Crystal & Symmetry & System & Functional & Remark & Shortest B–Se separation, defect charge +3 [Å] \\
\hline
Zn₇MgSe₈ & F4̄3m, no. 216 & point defect Bᵢ, atomically ordered alloy & HSE06 hybrid DFT & the guest may have taken a host atom's site & 2.09 \\